AlGaCdSTeSe₂ (P1) by DFT-PBEsol → polycrystalline longitudinal sound velocity 3.557 km s⁻¹, transverse sound velocity vt of the polycrystalline aggregate 1.997 km s⁻¹, Debye temperature from elastic constants 222.8 K